Computed values

| Formula | Space group | System | Theory | Remark | Result | expt. |
|---|---|---|---|---|---|---|
| MgMn2HfO6 | #146 | - | r2SCAN | - | magnetic moment 0.80 μB per atom | - |
| AuO | P21/c | - | r2SCAN | - | unit-cell edge length b 3.774 angstrom; unit cell dimension c 5.655 angstrom; mass per unit volume 11.96 g/cc; angle β between the conventional lattice vectors a and c 110.4 deg | - |
| PbZnS2O8 | #147 | - | MACE-MPA-0 (machine-learned potential) | - | GH 17.10 GPa; Young's modulus (Voigt–Reuss–Hill average) 45.10 GPa; second-order elastic constant C11 69.12 GPa; second-order elastic constant C12 17.94 GPa; second-order elastic constant C13 33.05 GPa; second-order elastic constant C33 70.44 GPa | - |
| Tl3MnCl5 | #140 | - | HSE06 | - | magnetic moment 0.56 μB per atom | - |
| LaScOS2 | P4/nmm | - | r2SCAN0 | - | theoretical Eg (direct) 1.720 eV | - |
| Ti2MoGe6 | C222 | - | HSE06 | - | mean density of states in a window of roughly ±0.2 eV centred on EF 0.243 states/eV per atom | - |
| CoPdO3 | #146 | R3 configuration, 62% heteroatomic pairs | MACE-MPA-0 (machine-learned potential) | - | mean atomic volume 10.9 A^3/atom | - |
| PtCuPTe2 | #36 | - | r2SCAN | - | bulk elastic modulus 97 GPa | - |
| mu-Nb6Fe7 | #166 | - | SevenNet-l3i5 (machine-learned potential) | - | mean atomic volume 14.2 A^3/atom | - |
| KTcCl6 | #166 | - | PET-MAD-S 1.6 (machine-learned potential) | - | bulk elastic modulus 19 GPa | - |
| IAtCl2 | #2 | at 1 GPa | PET-MAD-S 1.6+D3(BJ) (machine-learned potential) | - | mean atomic volume 32.1 A^3/atom | - |
| ordered KRbTe0.5Se0.5 | #74 | - | r2SCAN | doubtful | hole effective mass (harmonic mean over directions) 4.004 m₀ | - |
| TiNb3Ga4 | #25 | +3% (001) biaxial strain | HSE06 | - | mean density of states in a window of roughly ±0.2 eV centred on EF 0.358 states/eV per atom | - |
| Ga3BN3P | #8 | - | HSE06 | doubtful | theoretical Eg (direct) 0.609 eV | - |
| zirconium(IV) selenide (ZrSe2) | #186 | - | r2SCAN+D3(BJ) | - | GH 20.27 GPa; Young's modulus (Voigt–Reuss–Hill average) 50.64 GPa; second-order elastic constant C11 117.1 GPa; second-order elastic constant C12 24.69 GPa; second-order elastic constant C13 9.05 GPa | - |
| strontium titanium trioxide (SrTiO3) | #87 | - | TPSS | - | theoretical bandgap 3.03 eV | SrTiO3 (Pm-3m): band gap 3.2 eV (bulk) |
| ordered In0.5Ga0.5P0.25Sb0.75 | #166 | - | PBEsol | doubtful | mean density of states in a window of roughly ±0.2 eV centred on EF 0.495 states/eV per atom | - |
| Y2BiO2 | #139 | at 7.5 GPa | LDA | - | mean atomic volume 17.7 A^3/atom | - |
| TaPt2Al2Ge | #139 | - | HSE06 | - | mean atomic volume 15.2 A^3/atom | - |
| ordered Ir3Sn0.5Ge0.5 | #132 | - | PBEsol | - | mean density of states in a window of roughly ±0.4 eV centred on EF 0.686 states/eV per atom; energy relative to the I-42m ordering 14.49 meV/atom | - |
| PdPtMnTe6 | P312 | - | r2SCAN | - | mean density of states in a window of roughly ±0.2 eV centred on EF 0.347 states/eV per atom; near-EF spin polarization 25.14 %; maximum local spin moment 3.279 μB | - |
| NaPrRuH6 | #129 | - | r2SCAN | doubtful: it includes the strain energy of another functional's geometry | ΔHf -0.55 eV/atom | - |
| Cs2KGaF6 | Fm-3m | - | r2SCANh | - | theoretical Eg (direct) 8.196 eV | - |
| CS2 | P42/mnm | - | HSE06+D3 | - | mean atomic volume 31.0 A^3/atom | - |